## HRhS₂ (space group Pmn2₁, No. 31)
r2SCAN+rVV10 results
effective mass of electrons: 0.34 m_e

## Bi₂SbSe₄ (space group Imma, No. 74)
PET-OMat-S (machine-learned potential) results
arithmetic mean of the Voigt and Reuss shear moduli: 17.06 GPa
VRH Young's modulus: 44.97 GPa
VRH Poisson's ratio: 0.318
isotropic aggregate VP: 3.083 km/s
transverse sound velocity vt of the polycrystalline aggregate: 1.593 km/s
θD from the mean sound velocity: 170.5 K

## SnCu₂AgSe₄ (space group I4̄2m, No. 121)
DFT-r2SCAN results
lattice parameter a: 5.794 Å
unit-cell edge length c: 11.39 Å
crystal density: 5.818 g cm⁻³
mean NN distance: 2.451 Å

## SnMg₂Rh₂ (space group P3̄m1, No. 164)
DFT-r2SCAN results
calculated band gap: 0.00 eV

## HfPbRb₂Se₄ (space group P2/m, No. 10)
DFT-r2SCAN results
bulk modulus K: 38 GPa

## Mn₂TiS₆ (space group C2/m, No. 12), at a pressure of 4 GPa
rev-vdW-DF2 results
distance from Ti to its farthest first-shell neighbor: 2.388 Å
volumetric change: -8.587 %

## CuAl2-type FeGe₂
DFT-r2SCAN results
lattice parameter a: 5.926 Å
unit-cell edge length c: 4.909 Å
crystal density: 7.748 g cm⁻³
mean NN distance: 2.522 Å
closest interatomic contact involving iron: 2.455 Å
experiment: a = 5.9, c = 4.94 Å (tetragonal), density 7.7 g/cm³ (tetragonal)

## AlNiMg₂ (space group P6₃/mmc, No. 194), uniaxially strained by -0.75% along [11̄00]
PET-OMat-S (machine-learned potential) results
average volume per atom: 16.8 Å^3/atom